Simulation summary

Mg3S2Te (Cm) by mBJ → reciprocal of the direction-averaged inverse hole effective mass 0.820 m_e
α-MoO3 (Pnma), Pd substituting for Mo, 25% Pd by optB86b-vdW → total spin magnetic moment of the cell 2.055 μ_B, highest spin magnetic moment among all atomic sites 0.739 μ_B
Ta$_3$NbN$_5$ (Cm, no. 8) by DFT-r2SCAN → E$_{form}$ -1.3 eV/atom
ThC, film, in (001) orientation,, t ≈ 8 Å, outermost Th atoms replaced with Zr by DFT-r2SCAN → density of electronic states g(E) within roughly 0.2 eV on either side of the Fermi level 0.426 states/eV per atom